| Crystal | System | Functional | Remark | BE(Zn 2p3/2) relative to E_vac of the surface prior to adsorption (single-line experimental calibration) [eV] |
|---|---|---|---|---|
| bare wurtzite ZnO(10-10) | surface Zn atom (bonded to 3 O, and to Cl of the adsorbate; level with the adsorbate-free surface's top heavy atom; Zn-O 1.89 to 2.00 Å, Zn-adsorbate Cl 2.46 Å) beside reacted HCl (split into Cl (on Zn) and H (on O)), coverage 0.75 per nm² | HSE06 ΔSCF on r2SCAN+rVV10 geometries | its lab check passed, but had no case like this; its calibration, in a metal, may not carry over; other products may be lower | 1026.53 |